* LaNiRhGaP (space group P4/nmm): DFT (r2SCAN) mean Bader atomic volume of lanthanum 19.6 Å3, mean Bader atomic volume of nickel 15.0 Å3, mean Bader atomic volume of rhodium 16.6 Å3, mean Bader atomic volume of gallium 16.1 Å3, mean Bader atomic volume of phosphorus 16.2 Å3
* Co4Ni7Ir (space group P-1): DFT (r2SCAN) mean Bader atomic volume of cobalt 10.5 Å3, mean Bader atomic volume of nickel 10.6 Å3, mean Bader atomic volume of iridium 15.9 Å3
* LaCo2SiC (space group Cmcm): DFT (r2SCAN) mean Bader atomic volume of lanthanum 18.3 Å3, mean Bader atomic volume of cobalt 12.7 Å3, mean Bader atomic volume of silicon 15.8 Å3, mean Bader atomic volume of carbon 11.6 Å3
* Sr2MgPtO6 (space group R-3): DFT (r2SCAN) mean Bader atomic volume of strontium 15.8 Å3, mean Bader atomic volume of magnesium 4.4 Å3, mean Bader atomic volume of platinum 10.7 Å3, mean Bader atomic volume of oxygen 12.7 Å3
* Y6Si2Bi (space group Immm): DFT (r2SCAN) mean Bader atomic volume of yttrium 22.5 Å3, mean Bader atomic volume of silicon 30.6 Å3, mean Bader atomic volume of bismuth 45.0 Å3
* Rb2LiRuBr6 (space group C2/m): r²SCAN+rVV10 mean Bader atomic volume of rubidium 28.9 Å3, mean Bader atomic volume of lithium 3.6 Å3, mean Bader atomic volume of ruthenium 14.7 Å3, mean Bader atomic volume of bromine 35.4 Å3
* YNi3 (space group R-3m): DFT (r2SCAN) mean Bader atomic volume of yttrium 14.3 Å3, mean Bader atomic volume of nickel 14.1 Å3
* La3Co4Sn4 (space group I-43m): DFT (r2SCAN) mean Bader atomic volume of lanthanum 24.2 Å3, mean Bader atomic volume of cobalt 15.1 Å3, mean Bader atomic volume of tin 28.0 Å3
* RuHBrCl6 (space group C2): r²SCAN+rVV10 mean Bader atomic volume of ruthenium 12.5 Å3, mean Bader atomic volume of hydrogen 2.5 Å3, mean Bader atomic volume of bromine 33.4 Å3, mean Bader atomic volume of chlorine 27.3 Å3
* BaMo2O4(PO4)2 (space group P21/c): DFT (r2SCAN) mean Bader atomic volume of barium 24.3 Å3, mean Bader atomic volume of molybdenum 9.0 Å3, mean Bader atomic volume of phosphorus 2.8 Å3, mean Bader atomic volume of oxygen 15.0 Å3
* CsBaPO4 (space group Pnma): DFT (r2SCAN) mean Bader atomic volume of cesium 30.3 Å3, mean Bader atomic volume of barium 24.8 Å3, mean Bader atomic volume of phosphorus 2.8 Å3, mean Bader atomic volume of oxygen 16.0 Å3
* LiBa2PuO6 (space group Fm-3m): r²SCAN+U mean Bader atomic volume of lithium 3.2 Å3, mean Bader atomic volume of barium 22.7 Å3, mean Bader atomic volume of plutonium 12.4 Å3, mean Bader atomic volume of oxygen 14.0 Å3
* Mn2RhPd9 (space group P4/mmm): DFT (r2SCAN) mean Bader atomic volume of manganese 10.8 Å3, mean Bader atomic volume of rhodium 14.9 Å3, mean Bader atomic volume of palladium 15.7 Å3
* La5Rh2In2 (space group Cmce): DFT (r2SCAN) mean Bader atomic volume of lanthanum 25.6 Å3, mean Bader atomic volume of rhodium 28.2 Å3, mean Bader atomic volume of indium 40.7 Å3
* BaSiSe3 (space group P21/c): r²SCAN+rVV10 mean Bader atomic volume of barium 29.0 Å3, mean Bader atomic volume of silicon 8.4 Å3, mean Bader atomic volume of selenium 40.6 Å3
* LiSrGdS3 (space group C2/m): DFT (r2SCAN) mean Bader atomic volume of lithium 3.9 Å3, mean Bader atomic volume of strontium 18.9 Å3, mean Bader atomic volume of gadolinium 16.4 Å3, mean Bader atomic volume of sulfur 32.9 Å3